Computed values

We ran RPBE//PBE0-D3(BJ) on the gas-phase reaction AlH2Cp → AlH2 + Cp (remark: not checked against measurements) and found that its ΔH_r(T = 298 K) is 287.1 kJ/mol.
We ran CCSD(T)//ωB97X-D3(BJ) on the gas-phase protolysis GaF3 + HI → GaF2I + HF and found that its ΔH_r(T = 298 K) is -50.3 kJ/mol.
When the gas-phase reaction GeH3Ph → GeH2 + C6H6 is calculated with ωB97M-V//PBE0-D3(BJ) (remark: not checked against measurements), the 298 K reaction enthalpy is 126.5 kJ/mol, the ΔG_rxn at 298 K and 1 bar is 89 kJ/mol, the ΔG_rxn at 500 K and 1 bar is 62 kJ/mol and the ΔG_rxn at 700 K and 1 bar is 36 kJ/mol.
We ran r2SCAN+rVV10//PBE0-D3(BJ) on the gas-phase reaction [CH3][N]1[SiH]2[N]([CH3])[C]12[CH3] → [CH3][N]1[SiH]2[N][C]12[CH3] + CH3 and found that its ΔH_r(T = 298 K) is 244.6 kJ/mol.
When the gas-phase reaction MoOF4 + Si(OH)(OSiH3)3 → MoO(OSi(OSiH3)3)F3 + HF (second reactant: a molecular model of a lone silanol; surface modeled: silica) is calculated with PW6B95-D3(BJ)//ωB97X-D3(BJ) (remark: not checked against measurements; the new group bends back onto the metal, which a surface may not allow), the ΔH_r(T = 298 K) is -20.9 kJ/mol.
We ran r2SCAN-D4//ωB97X-D3(BJ) on the gas-phase protolysis Pt(MeCp)(CH3)3 + HI → Pt(MeCp)(CH3)2I + CH4 (remark: the same calculation in ωB97M-V missed its lab check on transition metals' reaction enthalpies) and found that its ΔH_r(T = 298 K) is -118.7 kJ/mol.
When the gas-phase reaction BH2(nPr) → BH + C3H8 is calculated with ωB97M-V//PBE0-D3(BJ) (remark: not checked against measurements), the 298 K reaction enthalpy is 354.7 kJ/mol, the ΔG_rxn at 298 K and 1 bar is 317 kJ/mol, the ΔG_rxn at 500 K and 1 bar is 291 kJ/mol and the ΔG_rxn at 700 K and 1 bar is 266 kJ/mol.
When the gas-phase reaction Co(acac)3 + NH3 → Co(NH2)(acac)2 + Hacac (acac: acetylacetonato) is calculated with ωB97M-V//PBE0-D3(BJ) (remark: not checked against measurements; a ground state's spin is unsure), the 298 K reaction enthalpy is 142.5 kJ/mol, the ΔG_rxn at 298 K and 1 bar is 114 kJ/mol, the ΔG_rxn at 500 K and 1 bar is 93 kJ/mol and the ΔG_rxn at 700 K and 1 bar is 71 kJ/mol.
When the gas-phase reaction CH3NCHC(CH2)OH → CH2CCHNCH2 + H2O is calculated with optB88-vdW//PBE0-D3(BJ) (remark: not checked against measurements), the ΔH_r(T = 298 K) is 146.6 kJ/mol.
We ran ωB97M-V//PBE0-D3(BJ) on the gas-phase reaction TeH(vinyl) → TeH2 + C2H2 (remark: not checked against measurements) and found that its 298 K reaction enthalpy is 137.3 kJ/mol, its ΔG_rxn at 298 K and 1 bar is 101 kJ/mol, its ΔG_rxn at 500 K and 1 bar is 75 kJ/mol and its ΔG_rxn at 700 K and 1 bar is 50 kJ/mol.
When the gas-phase protolysis Mo(CH2CHCH2)Cp(CO)2 + CH3OH → Mo(CH2CHCH2)(CH3O)(CO)2 + CpH is calculated with ωB97M-V//ωB97X-D3(BJ) (remark: this method missed its lab check on transition metals' reaction enthalpies), the ΔH_r(T = 298 K) is 155.0 kJ/mol, the reaction Gibbs energy Δ_rG at 100 °C and 1 bar is 141.1 kJ/mol, the reaction Gibbs energy Δ_rG at 200 °C and 1 bar is 137.9 kJ/mol, the reaction Gibbs energy Δ_rG at 300 °C and 1 bar is 134.8 kJ/mol and the reaction Gibbs energy Δ_rG at 400 °C and 1 bar is 131.7 kJ/mol.
We ran rev-vdW-DF2//PBE0-D3(BJ) on the gas-phase reaction Ni(acac)2 → Ni(CH3C(O)CHCO)(acac) + CH3 (acac: acetylacetonate) (remark: not checked against measurements; a ground state's spin is unsure) and found that its ΔH_r(T = 298 K) is 301.1 kJ/mol.